Simulation summary

Crystal  Theory  Remark  Surface reaction energy ΔE, each adsorbate in its own cell [eV]
cleavage of hydrogen from surface-bound CH₂C(CH₂)NH, with CH₂C(CH₂)N and H both staying adsorbed, on NiSi₂(111) terminated by silicon  optB88-vdW//rev-vdW-DF2  not checked against measurements  0.35